DFT results

Compound  Space group  Functional  Field gradient Vzz (Al) [×10²¹ V/m²]  Field gradient's asymmetry (Al)  Quadrupole coupling size (Al) [MHz]  Highest NQR line (Al) [MHz]  Field gradient Vzz (V) [×10²¹ V/m²]  Field gradient's asymmetry (V)
Al₂VF₉  P-3m1  r²SCAN+U  0.079  0.12  0.281  0.084  8.42  0.16